DFT results

According to r2SCAN+rVV10, the band of the Zr-O stretch of OH bonded to Hf and Zr (mixed with the Hf-O stretch of O bonded to Hf and Zr; one mode per cell) at the reacting site after the step Zr-O-H* + Hf(NMe2)4 → Zr-O-Hf(NMe2)3* + HNMe2 (earlier: ZrCl4 binds at O-H and loses Cl as HCl, then H2O replaces the grafted group's Cl with OH, releasing HCl (three times)) on low-cristobalite SiO$_{2}$(101) (single-silanol coverage: 4.9 nm⁻²) (1.6 nm² per periodic cell) (remark: not checked against measurements; the product may have lower forms; less sure, as it couples to atoms that were held) has an infrared intensity (per cell, field normal to the surface) of 59 km/mol.
At the harmonic transition-state theory on r2SCAN+rVV10//rev-vdW-DF2 level, Ni(CO)$_{4}$* → Ni(CO)$_{3}$* + CO* on the Ni/Si-terminated NiSi(111) surface with 7.8 preadsorbed Ni atoms/nm² (slab cell with a surface area of 1.16 nm²) (remark: the same calculation in rev-vdW-DF2 missed its lab check on clean surfaces' barriers; an adsorbed state may be short-lived; it may split as it lands; the saddle is mainly another motion than the bond's breaking; may be too fast, as any rise to the separated fragments isn't counted) shows a log10 of the forward rate constant in s⁻¹ (200 °C) of 11.8, a log10 of the forward rate constant in s⁻¹ (300 °C) of 11.9 and a log10 of the forward rate constant in s⁻¹ (400 °C) of 12.0.
According to PBEsol on HSE06 geometries, Zn on Ga's site next to interstitial H in beta-Ga2O3 (space group C2/m) (charge +1, spin 1/2, on the Ga site with 4 O at a mean 1.84 Å, about C1 symmetry, nucleus: Ga with 4 O at 1.82 to 1.87 Å, 3.25 Å from the atom with the most spin) (remark: the isotropic part lacks core polarization) has an isotropic ⁶⁹Ga hyperfine coupling a of -25.6 MHz and an axial ⁶⁹Ga hyperfine coupling b (A∥ = a + 2b) of 0.74 MHz.
At the DFT (r2SCAN) level, an O atom (bonded to 3 Ga at 1.89 to 2.01 Å) in a-InGaO (In:Ga = 1:1) (pristine, quenched model 5) (remark: such values missed their lab check; a learned potential made the glass) shows a quadrupole coupling C_Q of ¹⁷O of 4.59 MHz and a field-gradient asymmetry η of 0.38.